First-principles data

transition-state theory on RPBE with r²SCAN+rVV10's prefactor predicts that a single Cu adatom on Cu(111) with a quarter monolayer of I (remark: not checked against measurements; the added element's arrangement is assumed; only a scale, as the barrier is under 3 kT) has a surface-diffusion hop rate per path, lowest-barrier direction, 250 °C of 1.4e+11 s⁻¹ and a surface-diffusion hop rate per path, lowest-barrier direction, 400 °C of 2.6e+11 s⁻¹. transition-state theory on r²SCAN+rVV10 gives one Cu adatom on the Ru(0001) surface biaxially compressed by 3% (remark: not checked against measurements) a surface-diffusion hop rate per path, lowest-barrier direction, 25 °C of 3.1e+10 s⁻¹ and a surface-diffusion hop rate per path, lowest-barrier direction, 100 °C of 7.1e+10 s⁻¹.